Computed values

formula; symmetry; case; method; result
Ba₄OF₆; P4₂/nmc; -; r2SCAN; electronic dielectric permittivity εel (r2SCAN meta-GGA) 2.42
Ge₅SbTe₇; Cm; -; r2SCAN+rVV10; "D_calc 6.27 g/cm^3; energy above the convex hull of competing phases 59 meV/atom; crystal binding energy relative to isolated atoms 3.15 eV per atom; Fermi-level density of states 0.41 per eV per atom"
GaHgSbTe(110) surface; I2₁2₁2₁; -; r2SCAN; surface formation energy 0.4 J/m2
Fe₂Mn₁₃; P-1; -; r2SCAN; theoretical energy gap 0.0 eV
silver bismuth tungstate; C2/m; -; r2SCANh; theoretical energy gap 3.8 eV
Nd₂PbSi₂Se₈; C2/c; -; r2SCAN+rVV10; bulk modulus 41 GPa
LaRbS₄(112) surface; P4/nbm; -; r2SCAN; surface formation energy 0.4 J/m2
AlIn₃O₆; R-3; -; r2SCAN; formation energy -2.2 eV per atom
Ta₃MnSe₈; Imm2; -; r2SCAN+rVV10, with independent particles; "imaginary part of the film's refractive index at 365 nm 1.54; 365 nm refractive index (RI) of the film 2.96"
HgGeTe; P3m1; -; r2SCAN+rVV10; "D_calc 8.21 g/cm^3; energy above the convex hull of competing phases 131 meV/atom; crystal binding energy relative to isolated atoms 2.41 eV per atom; Fermi-level density of states 0.21 per eV per atom"
ZrPbO₄; P2/c; temperature: 300; r2SCAN; "r2SCAN-BTE phonon thermal conductivity at 300 K, maximised over all directions 10.36 W m⁻¹ K⁻¹; κL (avg., isotopically pure, 300 K, r2SCAN-BTE) 8.90 W m⁻¹ K⁻¹; fractional four-phonon contribution to the inverse lifetime of heat-carrying phonons at 300 K from Boltzmann transport theory at the r2SCAN level 3.4 %; phonon mean-free-path at a normalised accumulated thermal conductivity of 0.5 at 300 K (Peierls–Boltzmann equation, r²SCAN) 45.7 nm; κph,a (300 K, r2SCAN BTE) 9.62 W m⁻¹ K⁻¹; κL along b at 300 K (r2SCAN, phonon BTE) 6.82 W m⁻¹ K⁻¹"
Fe₂ScSi₂; Pbcm; -; r2SCAN; theoretical energy gap 0.2 eV